Q: What does SevenNet-0 (machine-learned potential) give for Ba$_2$LiGaO$_4$ [No. 123]?
A: The lowest optical phonon at the zone centre (negative if imaginary) is 78.84 cm⁻¹.

Q: What does GGA-PBEsol give for ordered HgSe$_{0.5}$Te$_{0.5}$ [No. 115] (lattice fixed to that of Cd$_2$SeTe)?
A: The calculated band gap is 0.00 eV.